Simulation summary

Task: estimate the GGA-PBEsol result for Ge2Hg3K2S8 in C2.
Answer: directionally averaged hole effective mass (harmonic mean) 0.813 m_e